Computed values

When orthorhombic ErAsTe [Pnma, no. 62] is calculated with r²SCAN, the rms displacement along one axis at 0 K (Er) is 0.033 Å, the rms displacement along one axis at 0 K (As) is 0.041 Å and the rms displacement along one axis at 0 K (Te) is 0.036 Å.
We ran r²SCAN on BeSnAsP [Cc] and found that its rms displacement along one axis at 0 K (Be) is 0.068 Å, its rms displacement along one axis at 0 K (Sn) is 0.037 Å, its rms displacement along one axis at 0 K (As) is 0.040 Å and its rms displacement along one axis at 0 K (P) is 0.048 Å.
We ran r2SCAN+rVV10 on I-Cu2WS4 [I-42m] and found that its rms displacement along one axis at 0 K (Cu) is 0.051 Å, its rms displacement along one axis at 0 K (W) is 0.032 Å and its rms displacement along one axis at 0 K (S) is 0.053 Å.
We ran r²SCAN on orthorhombic VSr3O6 [Cmc21, no. 36] and found that its rms displacement along one axis at 0 K (Sr) is 0.043 Å, its rms displacement along one axis at 0 K (V) is 0.041 Å and its rms displacement along one axis at 0 K (O) is 0.064 Å.
We ran r²SCAN on Pb2MoO5 [C2/m] and found that its rms displacement along one axis at 0 K (Pb) is 0.037 Å, its rms displacement along one axis at 0 K (Mo) is 0.040 Å and its rms displacement along one axis at 0 K (O) is 0.073 Å.
When orthorhombic K2O2 [Cmce, no. 64] is calculated with r²SCAN, the rms displacement along one axis at 0 K (K) is 0.059 Å and the rms displacement along one axis at 0 K (O) is 0.069 Å.
When Sr4Sb6O19 [I23] is calculated with r²SCAN, the rms displacement along one axis at 0 K (Sr) is 0.043 Å, the rms displacement along one axis at 0 K (Sb) is 0.029 Å and the rms displacement along one axis at 0 K (O) is 0.055 Å.
We ran r²SCAN on orthorhombic Sn3SbF9 [Pbcm, no. 57] and found that its rms displacement along one axis at 0 K (Sn) is 0.046 Å, its rms displacement along one axis at 0 K (Sb) is 0.042 Å and its rms displacement along one axis at 0 K (F) is 0.079 Å.